compound & symmetry & system & theory & remark & result \\
\hline
MgSnGeSiN₄ & P1, #1 & - & GGA-PBE & doubtful: the cell and its end members may not have kept one structure & ΔH_mix relative to Mg₂GeSiN₄ (Pc) and Sn₂GeSiN₄ (Pc) 127.5 meV atom⁻¹ \\
YSc₂In₂N₅ & Imm2, #44 & C substituting for N (site 1 of 5), 1 of 15 replaced & DFT-LDA & - & substitution energy E_sub 4.15 eV \\